DFT results

| compound | symmetry | functional | result |
|---|---|---|---|
| cubic SrF2 | Fm-3m | PBE+D3(BJ)+SOC | lowest optical phonon at the zone centre (negative if imaginary) 234.3 cm⁻¹ |
| Li8TiGeO8 | Amm2 | SevenNet-0 (machine-learned potential) | lowest optical phonon at the zone centre (negative if imaginary) 104.3 cm⁻¹ |
| GaB3N2As2 | P3m1 | PET-OMAD-S (machine-learned potential) | lowest optical phonon at the zone centre (negative if imaginary) 104.6 cm⁻¹ |
| LaYAl2O6 | Imm2 | r2SCAN meta-GGA | lowest optical phonon at the zone centre (negative if imaginary) 28.62 cm⁻¹; mean electronic relative permittivity 4.150; long-wavelength refractive index (mean over directions) 2.037 |